[r2SCAN meta-GGA] PdMoTe4 (space group P-3m1, no. 164), pressure: 0.5 GPa: near-Fermi-level density of states (DOS, window half-width ≈ 0.2 eV) = 0.560 states/eV per atom
[AM05] CrSi (chromium monosilicide) (space group P63/mmc, no. 194): near-Fermi-level density of states (DOS, window half-width ≈ 0.2 eV) = 0.879 states/eV per atom, mean Fermi speed = 2.103 10⁵ m/s, spin polarization near EF = 25.09 %, maximum atom-resolved spin moment = 1.682 μB, energy difference ΔE with respect to the P213 phase = 934.5 meV/atom
[WC] TaVC2 (space group P4/mmm, no. 123), cell parameters taken from TaVN2: near-Fermi-level density of states (DOS, window half-width ≈ 0.2 eV) = 0.470 states/eV per atom, mean Fermi speed = 5.492 10⁵ m/s
[WC] MnP-type FeAs (space group Pnma), -1.2% biaxial strain in the (010) plane (remark: doubtful): near-Fermi-level density of states (DOS, window half-width ≈ 0.2 eV) = 0.344 states/eV per atom
[WC] YGa6 (space group Pm-3m, no. 221): near-Fermi-level density of states (DOS, window half-width ≈ 0.2 eV) = 0.635 states/eV per atom
[DFT (PBEsol)] Cr3MnSe4 (space group P2/m, no. 10), ε = +3.6% along [100], all other strain components zero: near-Fermi-level density of states (DOS, window half-width ≈ 0.2 eV) = 0.748 states/eV per atom, spin polarization near EF = -17.06 %, maximum atom-resolved spin moment = 3.587 μB, strain energy = 8.314 meV/atom, applied uniaxial stress (σ > 0 for tension) = 4.758 GPa
[DFT (PBE)] TaMoC2 (space group R-3m): near-Fermi-level density of states (DOS, window half-width ≈ 0.2 eV) = 0.438 states/eV per atom, mean Fermi speed = 5.861 10⁵ m/s
[DFT (PBE)] rock-salt indium monoarsenide: near-Fermi-level density of states (DOS, window half-width ≈ 0.2 eV) = 0.611 states/eV per atom, mean Fermi speed = 7.960 10⁵ m/s
[rSCAN] Sn2SbNbO6 (space group P4/mmm, no. 123): near-Fermi-level density of states (DOS, window half-width ≈ 0.2 eV) = 0.218 states/eV per atom
[DFT (PBE)] Zr6AlSb (space group P-6m2, no. 187), pressure: 7.5 GPa: near-Fermi-level density of states (DOS, window half-width ≈ 0.2 eV) = 0.797 states/eV per atom
[r2SCAN meta-GGA] Ru2CB (space group R-3m): near-Fermi-level density of states (DOS, window half-width ≈ 0.2 eV) = 0.433 states/eV per atom, mean Fermi speed = 4.837 10⁵ m/s
[WC] TiMoB3 (space group Cmcm, no. 63): near-Fermi-level density of states (DOS, window half-width ≈ 0.2 eV) = 0.399 states/eV per atom
[r2SCAN meta-GGA] CsTiBr3 (space group P63/mmc, no. 194): near-Fermi-level density of states (DOS, window half-width ≈ 0.2 eV) = 0.550 states/eV per atom, spin polarization near EF = 96.68 %
[r2SCAN meta-GGA] MgIr2Al (space group Fm-3m, no. 225): near-Fermi-level density of states (DOS, window half-width ≈ 0.2 eV) = 0.242 states/eV per atom, mean Fermi speed = 10.74 10⁵ m/s
[r2SCAN meta-GGA] Ba2TiNbO6 (space group P4/mmm, no. 123), cell parameters taken from Sr2TiNbO6: near-Fermi-level density of states (DOS, window half-width ≈ 0.2 eV) = 0.199 states/eV per atom
[DFT-LDA] WPI (space group P-6m2, no. 187), cell parameters taken from WAsI: near-Fermi-level density of states (DOS, window half-width ≈ 0.2 eV) = 0.703 states/eV per atom
[r2SCAN meta-GGA] CoPdTe4 (space group P2/m, no. 10), -2.4% biaxial strain in (001), no Poisson relaxation: near-Fermi-level density of states (DOS, window half-width ≈ 0.2 eV) = 0.328 states/eV per atom
[DFT-LDA] WCoGe2Si2 (space group P4/mmm, no. 123), cell parameters taken from WMoGe2Si2: near-Fermi-level density of states (DOS, window half-width ≈ 0.2 eV) = 0.411 states/eV per atom
[vdW-DF-C09] IrO2 (space group P42/mnm), +1.5% biaxial strain in the (001) plane, other dimensions held: near-Fermi-level density of states (DOS, window half-width ≈ 0.2 eV) = 0.500 states/eV per atom, strain energy = 9.191 meV/atom, ⟨σ∥⟩ (tension positive) = 8.539 GPa
[DFT (PBEsol)] Pd2GeSi (space group P21, no. 4), +3% biaxial strain in (100), no Poisson relaxation: near-Fermi-level density of states (DOS, window half-width ≈ 0.2 eV) = 0.298 states/eV per atom, ⟨σ∥⟩ (tension positive) = 7.250 GPa
[r2SCAN meta-GGA] PtZnSeTe (space group P4/mmm), -2.4% uniaxial strain along [110]: near-Fermi-level density of states (DOS, window half-width ≈ 0.2 eV) = 0.278 states/eV per atom, mean Fermi speed = 11.14 10⁵ m/s, applied uniaxial stress (σ > 0 for tension) = -5.226 GPa
[PW91] SnTe2 (tin ditelluride), sheet: near-Fermi-level density of states (DOS, window half-width ≈ 0.2 eV) = 0.503 states/eV per atom
[DFT (PBEsol)] NbZrO4 (space group P-4m2, no. 115): near-Fermi-level density of states (DOS, window half-width ≈ 0.2 eV) = 0.634 states/eV per atom
[DFT (PBE)] MnInGaO4 (space group R3m, no. 160), cell parameters taken from CuInGaO4 (remark: doubtful): near-Fermi-level density of states (DOS, window half-width ≈ 0.2 eV) = 0.118 states/eV per atom, spin polarization near EF = 78.90 %, maximum atom-resolved spin moment = 3.816 μB
[DFT-LDA] YGaTl (space group P-62m): near-Fermi-level density of states (DOS, window half-width ≈ 0.2 eV) = 0.636 states/eV per atom
[DFT-LDA] TaTiRu2Co2 (space group Imm2, no. 44): near-Fermi-level density of states (DOS, window half-width ≈ 0.2 eV) = 1.227 states/eV per atom
[r2SCAN meta-GGA] Li2AgPd (space group Fm-3m, no. 225): near-Fermi-level density of states (DOS, window half-width ≈ 0.2 eV) = 0.228 states/eV per atom
[r2SCAN meta-GGA] Zr5C2N3 (space group R-3m, no. 166), -1.5% equibiaxial strain in (0001): near-Fermi-level density of states (DOS, window half-width ≈ 0.2 eV) = 0.237 states/eV per atom, strain energy = 9.639 meV/atom, ⟨σ∥⟩ (tension positive) = -8.212 GPa
[DFT (PBE)] Ni2B (dinickel boride) (space group I4/mcm, no. 140): near-Fermi-level density of states (DOS, window half-width ≈ 0.2 eV) = 0.633 states/eV per atom
[DFT (PBEsol)] LuNi2B2C (lutetium nickel borocarbide) (space group I4/mmm, no. 139), pressure: 4 GPa: near-Fermi-level density of states (DOS, window half-width ≈ 0.2 eV) = 0.484 states/eV per atom
[DFT (PBE)] CrTaSe4 (space group Cmmm): near-Fermi-level density of states (DOS, window half-width ≈ 0.2 eV) = 0.420 states/eV per atom, spin polarization near EF = 47.19 %, maximum atom-resolved spin moment = 2.442 μB
[r2SCAN+rVV10] IrPdSi2 (space group Pmn21): near-Fermi-level density of states (DOS, window half-width ≈ 0.2 eV) = 0.160 states/eV per atom